transition-state theory on r2SCAN+rVV10 predicts that the reaction O-H* + HfCp(NMe2)3 → O-Hf(NMe2)3* + CpH (HfCp(NMe2)3 = (cyclopentadienyl)tris(dimethylamido)hafnium) on amorphous SiO2 with 4.1 OH per nm² (1.45 nm² cell, gas at 10 Pa) (remark: this method missed its lab check on sticking probabilities; a lower path may exist; one patch of a glass that a learned potential made; the slab has a lower form; with estimated vibrations) has a log10 of the forward prefactor in s⁻¹ at 250 °C, with the adsorbed state as the initial state of 11.8 and a log10 of the rate constant from the adsorbed state in s⁻¹ at 250 °C of -3.1.

transition-state theory on r2SCAN+rVV10 gives the reaction Ti(NMe2)4 → Ti(NMe2)3* + NMe2* (Ti(NMe2)4 = tetrakis(dimethylamido)titanium) at a full inhibitor layer of acetic acid (bound by AcOH → C2H3O2* + ½ H2; 7.6 per nm²), less one molecule per cell, on pristine Ru(0001) (1.57 nm² periodic slab, gas held at 10 Pa) (remark: not checked against measurements; a surface atom is drawn up, over an unknown barrier; from a constrained structure, not a true saddle; with estimated vibrations) a log10 of the forward prefactor in s⁻¹ at 250 °C, with the adsorbed state as the initial state of 8.1 and a log10 of the rate constant from the adsorbed state in s⁻¹ at 250 °C of -50.3.

transition-state theory on r2SCAN+rVV10 gives the reaction [C2H3O2]* + Ru(EtCp)2 → EtCp* + [C2H3O2]Ru(EtCp)* (Ru(EtCp)2 = bis(ethylcyclopentadienyl)ruthenium) at a full inhibitor layer of acetic acid (bound by AcOH + OH* → C2H3O2* + H2O; 5.4 per nm²), less one molecule per cell, on amorphous Al2O3 with 7.2 OH per 100 Å² of surface (1.11 nm² periodic slab, gas held at 10 Pa) (remark: not checked against measurements; from a constrained structure, not a true saddle; one patch of a glass that a learned potential made; the reference layer relaxed to a lower form; the slab has a lower form; with estimated vibrations) a log10 of the forward prefactor in s⁻¹ at 250 °C, with the adsorbed state as the initial state of 11.9 and a log10 of the rate constant from the adsorbed state in s⁻¹ at 250 °C of -29.3.

transition-state theory on r2SCAN+rVV10 predicts that the reaction [C3H7O]* + Hf(NMe2)4 → NMe2* + [C3H7O]Hf(NMe2)3 (Hf(NMe2)4 = tetrakis(dimethylamido)hafnium) at a full inhibitor layer of isopropanol (bound by iPrOH → C3H7O* + ½ H2; 4.0 per nm²), less one molecule per cell, on pristine W(110) (1.48 nm² periodic slab, gas held at 10 Pa) (remark: not checked against measurements; from a constrained structure, not a true saddle; with estimated vibrations) has a log10 of the forward prefactor in s⁻¹ at 250 °C, with the adsorbed state as the initial state of 8.5 and a log10 of the rate constant from the adsorbed state in s⁻¹ at 250 °C of -3.0.

transition-state theory on r2SCAN+rVV10 gives the reaction HfCl4 → HfCl3* + Cl* at a full inhibitor layer of trimethoxy(propyl)silane (bound by Si(nPr)(OMe)3 + H* → SiC5H13O2* + CH4O; 2.5 per nm²), less one molecule per cell, on amorphous HfO2 with 6.7 OH per nm² (1.19 nm² cell, gas at 10 Pa) (remark: not checked against measurements; from a constrained structure, not a true saddle; one patch of a glass that a learned potential made; with estimated vibrations) a log10 of the forward prefactor in s⁻¹ at 250 °C, with the adsorbed state as the initial state of 12.6 and a log10 of the rate constant from the adsorbed state in s⁻¹ at 250 °C of 4.7.

transition-state theory on r2SCAN+rVV10 gives the reaction SiMe3(NHSiMe3) → C6H18NSi2* + H* (by C-H scission, with the H going to the surface's N; SiMe3(NHSiMe3) = hexamethyldisilazane) on TiN(100) (clean surface) (1.16 nm² periodic slab, gas held at 10 Pa) (remark: this method missed its lab check on sticking probabilities; with estimated vibrations) a log10 of the forward prefactor in s⁻¹ at 250 °C, with the adsorbed state as the initial state of 11.4 and a log10 of the rate constant from the adsorbed state in s⁻¹ at 250 °C of 1.9.

transition-state theory on r2SCAN+rVV10 predicts that the reaction [I]* + HfCp(NMe2)3 → NMe2* + [I]Hf(C5H5)(NMe2)2 (HfCp(NMe2)3 = (cyclopentadienyl)tris(dimethylamido)hafnium) at a full inhibitor layer of iodoethane (bound by EtI → C2H5* + I*; 2.7 per nm²) on pristine Cu(111) (1.48 nm² periodic slab, gas held at 10 Pa) (remark: not checked against measurements; from a constrained structure, not a true saddle; with estimated vibrations) has a log10 of the forward prefactor in s⁻¹ at 250 °C, with the adsorbed state as the initial state of 12.7 and a log10 of the rate constant from the adsorbed state in s⁻¹ at 250 °C of -4.9.

transition-state theory on r2SCAN+rVV10 gives the reaction RuO4 → RuO4* (in which the surface's Si-N bond parts) at a full inhibitor layer of octylphosphonic acid (bound by OctPO3H2 + NH2* → PC8H18O3* + NH3; 4.3 per nm²), less one molecule per cell, on amorphous Si3N4, surface groups: 4.3 NH2/nm² + 4.3 NH/nm² (1.16 nm² periodic slab, gas held at 10 Pa) (remark: not checked against measurements; a structure isn't fully relaxed; from a constrained structure, not a true saddle; its edge-sharing tetrahedra may be unusually reactive; its electronic state is in doubt; one patch of a glass that a learned potential made; other bonds change too; the reference layer relaxed to a lower form; the slab has a lower form; with estimated vibrations) a log10 of the forward prefactor in s⁻¹ at 250 °C, with the adsorbed state as the initial state of 12.3 and a log10 of the rate constant from the adsorbed state in s⁻¹ at 250 °C of -41.0.

transition-state theory on r2SCAN+rVV10 predicts that the reaction [C4H9S]* + Hf(NMe2)4 → NMe2* + [C4H9S]Hf(NMe2)3 (Hf(NMe2)4 = tetrakis(dimethylamido)hafnium) at a full inhibitor layer of butanethiol (bound by BuSH → C4H9S* + ½ H2; 5.9 per nm²), less one molecule per cell, on bare Mo(110) (1.54 nm² cell, gas at 10 Pa) (remark: not checked against measurements; from a constrained structure, not a true saddle; with estimated vibrations) has a log10 of the forward prefactor in s⁻¹ at 250 °C, with the adsorbed state as the initial state of 9.1 and a log10 of the rate constant from the adsorbed state in s⁻¹ at 250 °C of -41.4.